Computed values

Formula, Space group, Functional, Bader volume averaged over Ti sites [Å^3], Bader volume averaged over V sites [Å^3], Bader volume averaged over In sites [Å^3], Bader volume averaged over N sites [Å^3]
In3V2Ti4N3, C2/c, r2SCAN meta-GGA, 10.1, 11.1, 23.7, 11.4